Calculated properties

## SrNiSn3 [I4mm], r2SCAN structure
r²SCAN + SOC results
mean Fermi velocity v$_{F}$: 7.15 ×10⁵ m/s

## Rb2Hg7 [P-3m1], r2SCAN structure
DFT (PBEsol) results
mean Fermi velocity v$_{F}$: 7.16 ×10⁵ m/s

## orthorhombic Zr$_{3}$Rh$_{5}$ intermetallic [Cmcm, no. 63], r2SCAN structure, axes b < c < a
DFT (PBEsol) results
mean Fermi velocity v$_{F}$: 3.72 ×10⁵ m/s

## orthorhombic Y$_{2}$Pt intermetallic [Pnma, no. 62], r2SCAN structure, axes b < a < c
DFT (PBEsol) results
mean Fermi velocity v$_{F}$: 2.57 ×10⁵ m/s